At the HSE level, a vacancy on the C site near the SiO2-on-4H-SiC(1-100) interface (0.2 Å into the 4H-SiC from interface 2, at a site bonded to 1 O + 3 Si) (remark: one site in one model; the defect moves or rebonds away from this site) shows a net spin magnetic moment in charge state 0 of 0.00 μB and a shortest distance between neighboring atoms across the vacancy, O-Si, charge state 0 of 1.74 Å.